Crystal & Symmetry & Case & Method & Remark & Result \\
\hline
LiF & - & -1% uniaxial deformation along [001] & GGA-PBEsol & - & energy relative to the unstrained structure 0.282 meV/atom; longitudinal stress in uniaxial tension (+) or compression (−) -1.122 GPa \\
GeTiO4 & P-3m1 & +1.5% uniaxial strain along [11-20] & rigid-ion Morse (force field) & - & energy relative to the unstrained structure 1.267 meV/atom; longitudinal stress in uniaxial tension (+) or compression (−) 1.227 GPa \\
MgZnO2 & P4/mmm & +1% equibiaxial strain in (001) & GGA-PBE & - & energy relative to the unstrained structure 1.389 meV/atom; avg. in-plane stress (+ = tension) 2.372 GPa \\
Ba3Ti2SnO9 & Cmmm & -0.75% equibiaxial strain in (010) & rigid-ion Morse (force field) & - & energy relative to the unstrained structure 1.581 meV/atom; avg. in-plane stress (+ = tension) -2.581 GPa \\
Si3Ge2Sn & P3m1 & -1% uniaxial deformation along [1-100] & GFN1-xTB (tight binding) & - & energy relative to the unstrained structure 0.749 meV/atom; longitudinal stress in uniaxial tension (+) or compression (−) -0.889 GPa \\
MgCu2Se2 & P-4m2 & +1% uniaxial deformation along [100] & PBE+D3(BJ) & - & energy relative to the unstrained structure 0.496 meV/atom; longitudinal stress in uniaxial tension (+) or compression (−) 0.795 GPa \\
alpha-Li3N & - & +3% biaxial strain in (10-10), no Poisson relaxation & PET-MAD-S 1.6 (machine-learned potential) & - & energy relative to the unstrained structure 8.170 meV/atom; avg. in-plane stress (+ = tension) 3.764 GPa \\
ZrTi3NbN5 & I4mm & -1.2% equibiaxial strain in (001) & GGA-PBEsol & doubtful & energy relative to the unstrained structure 7.117 meV/atom \\
Co10NiCu & P3m1 & +1.6% biaxial strain in the (0001) plane, other dimensions held & EAM (force field) & - & energy relative to the unstrained structure 6.851 meV/atom; avg. in-plane stress (+ = tension) 5.868 GPa \\
PbCdTe2 & R-3m & +1.5% biaxial strain in the (0001) plane, other dimensions held & GGA-PBEsol & - & energy relative to the unstrained structure 4.054 meV/atom; avg. in-plane stress (+ = tension) 1.544 GPa \\
PbZrO3 & Amm2 & +1.6% biaxial strain in (001), no Poisson relaxation & r²SCAN & doubtful & energy relative to the unstrained structure 7.413 meV/atom \\
Sn3Ge5 & Pm & +1% biaxial strain in the (001) plane & GFN1-xTB (tight binding) & - & energy relative to the unstrained structure 1.460 meV/atom; avg. in-plane stress (+ = tension) 0.852 GPa \\